Calculated properties

Calculations on the reaction MoF6 → MoF5* + F* at a full inhibitor layer of acetic acid (bound by AcOH + OH* → C2H3O2* + H2O; 3.4 per nm²), less one molecule per cell, on amorphous SiO2 with 4.1 OH per nm² (1.45 nm² cell) with r2SCAN+rVV10 (remark: an unconfirmed saddle; one patch of a glass that a learned potential made; the slab has a lower form) yield a Bader charge of the reacting Si atom at the transition state of 3.32 e, a Bader charge of the reacting O atom at the transition state of -1.34 e, a Bader charge of the reacting Mo atom at the transition state of 3.17 e and a Bader charge of the reacting F atom at the transition state of -0.84 e.